Task: estimate the DFT-r2SCAN result for AlCo3Mn2 (space group Cmmm).
Answer: density of electronic states g(E) within roughly 0.2 eV on either side of the Fermi level 0.399 states/eV per atom, spin polarization near EF 69.10 % and maximum local spin moment 2.956 Bohr magnetons

Q: What does HSEsol give for CrMnAs2 (space group Pmn21) (+1% biaxial strain in the (100) plane) (remark: doubtful: it relaxed to a cell whose proportions differ from the given one's by over 8%)?
A: The density of electronic states g(E) within roughly 0.2 eV on either side of the Fermi level is 0.241 states/eV per atom, the spin polarization near EF is 80.09 %, the maximum local spin moment is 4.100 Bohr magnetons, the strain energy Es is 1.704 meV/atom and the average in-plane stress (σxx + σyy)/2 (tensile > 0) is 1.560 GPa.

Task: estimate the DFT-PBEsol result for AlIn2O6V (space group R3).
Answer: density of electronic states g(E) within roughly 0.2 eV on either side of the Fermi level 0.557 states/eV per atom, spin polarization near EF 98.22 % and maximum local spin moment 1.460 Bohr magnetons

Task: estimate the r²SCAN+D3(BJ)-ATM result for Hf2Nb3Te4 (space group Cm) (shear strain of +3.6% between the [001] and [010] directions).
Answer: density of electronic states g(E) within roughly 0.2 eV on either side of the Fermi level 0.393 states/eV per atom

Task: estimate the DFT-PBEsol result for CaP4Sr (space group C2) (at p = 2 GPa) (remark: doubtful: the k-mesh, or the interpolation on it, may be too coarse).
Answer: density of electronic states g(E) within roughly 0.2 eV on either side of the Fermi level 0.260 states/eV per atom

Q: What does rev-vdW-DF2 give for IrO2 (space group R-3m) (remark: doubtful: the average over energy may be far from the value at the Fermi level itself, and can even change the other way)?
A: The density of electronic states g(E) within roughly 0.2 eV on either side of the Fermi level is 0.886 states/eV per atom.

Q: What does DFT (LDA) give for eta-AuSn4 (space group Ccce) (+1.8% shear strain between [001] and [100])?
A: The density of electronic states g(E) within roughly 0.2 eV on either side of the Fermi level is 0.430 states/eV per atom, the strain energy Es is 1.112 meV/atom and the τ is 0.786 GPa.

Task: estimate the DFT (LDA) result for NbPt (space group P2/m).
Answer: density of electronic states g(E) within roughly 0.2 eV on either side of the Fermi level 0.587 states/eV per atom